Calculated properties

Crystal	Symmetry	Case	Method	Mean tensile surface stress (τ_11 + τ_22)/2 [N/m]
orthorhombic V6ZnAl5	Immm, #71	(011) surface, terminated by a half layer of Zn over V	r²SCAN	1.5
cubic germanium(II) telluride	-	(311) surface, terminated by a half layer of Te over Ge	r2SCAN+rVV10	0.1
tetragonal SrMg9Al2	I41/amd, #141	(100) surface, terminated by a half layer of SrMgAl over 2 Mg	r²SCAN	0.5
monoclinic CoNi3Si4	P21/m, #11	(100) surface, terminated by a half layer of Ni over Si	r²SCAN	2.0
hexagonal YScZn2Sn2	P63/mmc, #194	(0001) surface, terminated by a half layer of Y over Sn	r²SCAN	-0.3
tetragonal Y11Sn10	I4/mmm, #139	(101) surface, terminated by 2 Sn over Y	r²SCAN	1.8
full-Heusler Fe2NbAl	-	(100) surface, terminated by a half layer of Fe over NbAl	r²SCAN	2.8
orthorhombic Al2SnS4	Cccm, #66	(010) surface, terminated by a half layer of Sn over S	r²SCAN	0.1